Calculated properties

At the EAM (force field) level, Al4AuCu (space group I422) shows a single-crystal elastic constant C11 of 78.68 GPa, a single-crystal elastic constant C12 of 89.19 GPa, a single-crystal elastic constant C13 of 65.80 GPa, a single-crystal elastic constant C33 of 98.17 GPa and a single-crystal elastic constant C44 of -17.75 GPa. At the MACE-MPA-0 (machine-learned potential) level, NaH3N3C3O3Cl (space group R3m) shows a single-crystal elastic constant C11 of 35.74 GPa, a single-crystal elastic constant C12 of 38.56 GPa, a single-crystal elastic constant C13 of 12.59 GPa, a single-crystal elastic constant C33 of 27.69 GPa and a single-crystal elastic constant C44 of 1.00 GPa. According to PET-OMat-S (machine-learned potential), CoZn2Zr3 (space group P4/mmm) (remark: not the ground state) has a single-crystal elastic constant C11 of 149.4 GPa, a single-crystal elastic constant C12 of 89.10 GPa, a single-crystal elastic constant C13 of 95.71 GPa, a single-crystal elastic constant C33 of 134.2 GPa and a single-crystal elastic constant C44 of -5.29 GPa. At the DFT-PBEsol level, AgLiO (space group F-43m) (remark: doubtful: the cell is unstable against strain in DFT) shows a single-crystal elastic constant C11 of 134.2 GPa, a single-crystal elastic constant C12 of 61.27 GPa and a single-crystal elastic constant C44 of -413.2 GPa. At the PET-MAD-S 1.6 (machine-learned potential) level, CLu2N2O2 (space group P63/mmc) shows a single-crystal elastic constant C11 of 186.0 GPa, a single-crystal elastic constant C12 of 88.15 GPa, a single-crystal elastic constant C13 of 81.64 GPa, a single-crystal elastic constant C33 of 234.5 GPa and a single-crystal elastic constant C44 of -4.38 GPa. At the DFT-PBEsol level, ordered K0.5Na1.5O (space group P-4m2) shows a single-crystal elastic constant C11 of 67.48 GPa, a single-crystal elastic constant C12 of 41.60 GPa, a single-crystal elastic constant C13 of 17.05 GPa, a single-crystal elastic constant C33 of 92.46 GPa and a single-crystal elastic constant C44 of -3.33 GPa. According to PET-OMat-S (machine-learned potential), Cu2OSe (space group I-42d) has a single-crystal elastic constant C11 of 92.02 GPa, a single-crystal elastic constant C12 of 91.95 GPa, a single-crystal elastic constant C13 of 97.15 GPa, a single-crystal elastic constant C33 of 118.1 GPa and a single-crystal elastic constant C44 of -23.24 GPa. At the MACE-MPA-0 (machine-learned potential) level, C2N3Ru2W3 (space group P-6m2) shows a single-crystal elastic constant C11 of 496.6 GPa, a single-crystal elastic constant C12 of 244.5 GPa, a single-crystal elastic constant C13 of 185.3 GPa, a single-crystal elastic constant C33 of 622.0 GPa and a single-crystal elastic constant C44 of -4.01 GPa. At the DFT-PBEsol level, O4SbY (space group I41/a) (remark: doubtful: the cell is unstable against strain in DFT) shows a single-crystal elastic constant C11 of 260.1 GPa, a single-crystal elastic constant C12 of 132.4 GPa, a single-crystal elastic constant C13 of 74.19 GPa, a single-crystal elastic constant C33 of 215.9 GPa and a single-crystal elastic constant C44 of 28.98 GPa. According to PET-OMAD-S (machine-learned potential), rock-salt lanthanum antimonide has a single-crystal elastic constant C11 of 127.1 GPa, a single-crystal elastic constant C12 of 24.67 GPa and a single-crystal elastic constant C44 of -2.45 GPa. At the PET-OMat-S (machine-learned potential) level, Co3Ni2 (space group I4/mmm) shows a single-crystal elastic constant C11 of 145.9 GPa, a single-crystal elastic constant C12 of 251.7 GPa, a single-crystal elastic constant C13 of 145.6 GPa, a single-crystal elastic constant C33 of 305.9 GPa and a single-crystal elastic constant C44 of 124.0 GPa. At the PET-MAD-S 1.6 (machine-learned potential) level, As2Hf2Se (space group P-3m1) shows a single-crystal elastic constant C11 of 80.19 GPa, a single-crystal elastic constant C12 of 77.95 GPa, a single-crystal elastic constant C13 of 50.66 GPa, a single-crystal elastic constant C33 of 130.3 GPa and a single-crystal elastic constant C44 of 15.78 GPa. At the PET-MAD-S 1.6 (machine-learned potential) level, SrMg2As2 (space group I4/mmm) shows a single-crystal elastic constant C11 of 109.3 GPa, a single-crystal elastic constant C12 of 13.49 GPa, a single-crystal elastic constant C13 of 17.77 GPa, a single-crystal elastic constant C33 of 87.79 GPa and a single-crystal elastic constant C44 of -1.47 GPa. At the PET-OMat-S (machine-learned potential) level, GaSiTi6 (space group P-6m2) shows a single-crystal elastic constant C11 of 73.98 GPa, a single-crystal elastic constant C12 of 205.6 GPa, a single-crystal elastic constant C13 of 90.25 GPa, a single-crystal elastic constant C33 of 205.7 GPa and a single-crystal elastic constant C44 of 59.09 GPa. At the BEEF-vdW level, BaK2S2 (space group I4/mmm) (remark: doubtful: the cell is unstable against strain in DFT) shows a single-crystal elastic constant C11 of 52.26 GPa, a single-crystal elastic constant C12 of 7.33 GPa, a single-crystal elastic constant C13 of 7.59 GPa, a single-crystal elastic constant C33 of 70.67 GPa and a single-crystal elastic constant C44 of -42.04 GPa. According to DFT-PBEsol, NbRhAu (space group I4mm) (remark: doubtful: the cell is unstable against strain in DFT) has a single-crystal elastic constant C11 of 246.6 GPa, a single-crystal elastic constant C12 of 262.7 GPa, a single-crystal elastic constant C13 of 155.4 GPa, a single-crystal elastic constant C33 of 334.1 GPa and a single-crystal elastic constant C44 of 77.77 GPa. At the PET-OMat-S (machine-learned potential) level, AlIn4NSb4 (space group R3m) shows a single-crystal elastic constant C11 of 39.38 GPa, a single-crystal elastic constant C12 of 52.23 GPa, a single-crystal elastic constant C13 of 25.90 GPa, a single-crystal elastic constant C33 of 83.00 GPa and a single-crystal elastic constant C44 of 15.55 GPa. According to DFT-PBEsol, Hf2N4Si (space group P-3m1) (remark: doubtful: the cell is unstable against strain in DFT) has a single-crystal elastic constant C11 of 211.6 GPa, a single-crystal elastic constant C12 of 141.7 GPa, a single-crystal elastic constant C13 of 111.1 GPa, a single-crystal elastic constant C33 of 348.8 GPa and a single-crystal elastic constant C44 of -38.91 GPa. At the DFT-PBEsol level, SnO2 (space group P3221) shows a single-crystal elastic constant C11 of 12.85 GPa, a single-crystal elastic constant C12 of 13.37 GPa, a single-crystal elastic constant C13 of 7.37 GPa, a single-crystal elastic constant C33 of 40.50 GPa and a single-crystal elastic constant C44 of 0.32 GPa. According to DFT-PBEsol, Bi2K2SnZn (space group P3m1) (remark: doubtful: the cell is unstable against strain in DFT) has a single-crystal elastic constant C11 of 44.63 GPa, a single-crystal elastic constant C12 of 19.48 GPa, a single-crystal elastic constant C13 of 8.01 GPa, a single-crystal elastic constant C33 of 28.55 GPa and a single-crystal elastic constant C44 of -17.66 GPa. According to SevenNet-0 (machine-learned potential), GeHf2N4 (space group P-3m1) (remark: doubtful: the cell is unstable against strain in DFT) has a single-crystal elastic constant C11 of 202.1 GPa, a single-crystal elastic constant C12 of 102.7 GPa, a single-crystal elastic constant C13 of 110.8 GPa, a single-crystal elastic constant C33 of 298.8 GPa and a single-crystal elastic constant C44 of -22.41 GPa. At the PET-OMAD-S (machine-learned potential) level, InAl2Sn (space group Fm-3m) shows a single-crystal elastic constant C11 of 41.49 GPa, a single-crystal elastic constant C12 of 59.82 GPa and a single-crystal elastic constant C44 of 12.15 GPa. According to DFT-PBEsol, AgI6LaRb2 (space group P-3m1) (remark: doubtful: the cell is unstable against strain in DFT) has a single-crystal elastic constant C11 of 22.06 GPa, a single-crystal elastic constant C12 of 9.85 GPa, a single-crystal elastic constant C13 of 6.06 GPa, a single-crystal elastic constant C33 of 20.47 GPa and a single-crystal elastic constant C44 of -5.51 GPa. According to PET-MAD-S 1.6 (machine-learned potential), Mo2NbPt (space group P4/mmm) has a single-crystal elastic constant C11 of 211.1 GPa, a single-crystal elastic constant C12 of 260.1 GPa, a single-crystal elastic constant C13 of 157.2 GPa, a single-crystal elastic constant C33 of 273.8 GPa and a single-crystal elastic constant C44 of 65.50 GPa. At the SevenNet-0+D3(BJ) (machine-learned potential) level, GeP2Sr (space group I-42d) (remark: doubtful: it relaxed to a cell whose proportions differ from the given one's by over 8%) shows a single-crystal elastic constant C11 of 116.2 GPa, a single-crystal elastic constant C12 of 71.70 GPa, a single-crystal elastic constant C13 of 38.67 GPa, a single-crystal elastic constant C33 of 38.46 GPa and a single-crystal elastic constant C44 of 8.80 GPa. At the DFT-PBEsol level, Nb5Ru3 (space group P4/mmm) (remark: doubtful: the cell is unstable against strain in DFT) shows a single-crystal elastic constant C11 of 245.1 GPa, a single-crystal elastic constant C12 of 271.0 GPa, a single-crystal elastic constant C13 of 198.4 GPa, a single-crystal elastic constant C33 of 303.8 GPa and a single-crystal elastic constant C44 of 69.83 GPa. According to DFT-r2SCAN, LaScCu2O2Te2 (space group P4mm) (remark: doubtful: the cell is unstable against strain in DFT) has a single-crystal elastic constant C11 of 155.2 GPa, a single-crystal elastic constant C12 of 43.27 GPa, a single-crystal elastic constant C13 of 52.23 GPa, a single-crystal elastic constant C33 of 104.8 GPa and a single-crystal elastic constant C44 of -32.79 GPa. At the SevenNet-l3i5 (machine-learned potential) level, C4Mo2SiTa (space group P3m1) (remark: doubtful: it relaxed to a cell whose proportions differ from the given one's by over 8%) shows a single-crystal elastic constant C11 of 266.3 GPa, a single-crystal elastic constant C12 of 156.2 GPa, a single-crystal elastic constant C13 of 188.8 GPa, a single-crystal elastic constant C33 of 304.9 GPa and a single-crystal elastic constant C44 of -52.89 GPa. According to DFT-PBEsol, AsNb2 (space group I4/mmm) (remark: doubtful: the cell is unstable against strain in DFT) has a single-crystal elastic constant C11 of 177.1 GPa, a single-crystal elastic constant C12 of 219.8 GPa, a single-crystal elastic constant C13 of 137.9 GPa, a single-crystal elastic constant C33 of 358.3 GPa and a single-crystal elastic constant C44 of 67.75 GPa. At the PET-OMat-S (machine-learned potential) level, MoRuNiAl (space group F-43m) (remark: doubtful: the cell is unstable against strain in DFT) shows a single-crystal elastic constant C11 of 171.3 GPa, a single-crystal elastic constant C12 of 226.5 GPa and a single-crystal elastic constant C44 of 79.81 GPa. According to DFT-HSE06, AgPt2Sn (space group Fm-3m) (remark: doubtful: the cell is unstable against strain in DFT) has a single-crystal elastic constant C11 of 158.6 GPa, a single-crystal elastic constant C12 of 180.0 GPa and a single-crystal elastic constant C44 of 62.53 GPa. According to PET-OMat-S (machine-learned potential), AsCd4Cl2Sb (space group I-4) has a single-crystal elastic constant C11 of 27.50 GPa, a single-crystal elastic constant C12 of 23.70 GPa, a single-crystal elastic constant C13 of 22.36 GPa, a single-crystal elastic constant C33 of 41.85 GPa and a single-crystal elastic constant C44 of -1.73 GPa.